First-principles data

Q: What does r2SCAN+rVV10 give for the band of the O-H stretch of hydrogen-bonded OH bonded to Si (one mode per cell) at the reacting site before the step O-Hf(OMe)3* + H2S → O-Hf(OMe)2(SH)* + MeOH (earlier: Hf(OMe)4 monomer binds at O-H and loses OMe as MeOH) on Q³ α-cristobalite SiO<sub>2</sub>(101) surface (4.9 SiOH nm⁻²) (1.6 nm² supercell) (remark: such values missed their lab check in r2SCAN+rVV10; rough for a hydrogen-bonded group)?
A: The ν<sub>anh</sub> (Morse estimate) is 3121 1/cm.